We ran DFT (r2SCAN) on polar orthorhombic (Pca21) ZrO2 with Mg on 3.12% of the cation sites and compensating vacancies on 1.56% of the O sites (clamped to the polar phase's (001) plane at +2% biaxial strain, in its own lowest orientation, one quasi-random Zr31MgO63 cell) (remark: not checked against measurements) and found that its pseudocubic lattice parameter, shortest axis is 5.018 Å, its middle pseudocubic lattice parameter is 5.171 Å and its longest pseudocubic axis is 5.383 Å.

When Pbca Hf₀.₅Zr₀.₅O₂ doped with 6.25% Sc on the cation sublattice, with 1.56% charge-compensating plus 1.56% uncompensated vacancies on the O sublattice (cell and ions relaxed to zero stress, single Hf₁₅Zr₁₅Sc₂O₆₂ SQS cell) is calculated with r²SCAN+rVV10 (remark: not checked against measurements), the pseudocubic lattice parameter, shortest axis is 5.014 Å, the middle pseudocubic lattice parameter is 5.065 Å and the longest pseudocubic axis is 5.230 Å.

We ran DFT-PBEsol on antipolar o-ZrO₂ (Pbca) with 3.12% Sr cation substitution compensated by 1.56% vacancies on the O sublattice (epitaxially strained to the (001) plane of the polar phase at -1% biaxial strain, in its own lowest-energy orientation, single Zr₃₁SrO₆₃ SQS) (remark: not checked against measurements) and found that its pseudocubic lattice parameter, shortest axis is 5.005 Å, its middle pseudocubic lattice parameter is 5.123 Å and its longest pseudocubic axis is 5.214 Å.

We ran DFT (LDA) on antipolar orthorhombic (Pbca) ZrO2 with Si on 12.5% of the cation sites, with the dopants clustered on neighbouring sites (stress-free, Zr28Si4O64 cell) (remark: not checked against measurements) and found that its pseudocubic lattice parameter, shortest axis is 4.957 Å, its middle pseudocubic lattice parameter is 4.994 Å and its longest pseudocubic axis is 5.161 Å.

We ran DFT (r2SCAN) on tetragonal (P42/nmc) ZrO2 (clamped to the polar phase's (101) plane at 0% biaxial strain, in its own lowest orientation) (remark: not checked against measurements) and found that its pseudocubic lattice parameter, shortest axis is 5.072 Å, its middle pseudocubic lattice parameter is 5.100 Å and its longest pseudocubic axis is 5.235 Å.

We ran hybrid DFT (HSE06) on neodymium-doped HfO₂, monoclinic P21/c polymorph, 6.25% cation-site substitution, 1.56% of O sites vacant as compensation (cell and ions relaxed to zero stress, single Hf₃₀Nd₂O₆₃ SQS cell) (remark: not checked against measurements) and found that its pseudocubic lattice parameter, shortest axis is 5.153 Å, its middle pseudocubic lattice parameter is 5.210 Å and its longest pseudocubic axis is 5.323 Å.

We ran DFT-PBEsol on polar orthorhombic (Pca21) Hf0.5Zr0.5O2 (clamped to the polar phase's (111) plane at -2% biaxial strain, in its own lowest orientation, one quasi-random Hf16Zr16O64 cell) (remark: not checked against measurements) and found that its pseudocubic lattice parameter, shortest axis is 5.007 Å, its middle pseudocubic lattice parameter is 5.019 Å and its longest pseudocubic axis is 5.194 Å.

We ran DFT (r2SCAN) on polar orthorhombic (Pca21) HfO₂ with Mg on 3.12% of the cation sites and compensating vacancies on 1.56% of the O sites (epitaxially strained to the (001) plane of the polar phase at 0% biaxial strain, in its own lowest-energy orientation, single Hf₃₁MgO₆₃ SQS) (remark: not checked against measurements) and found that its pseudocubic lattice parameter, shortest axis is 5.028 Å, its middle pseudocubic lattice parameter is 5.070 Å and its longest pseudocubic axis is 5.239 Å.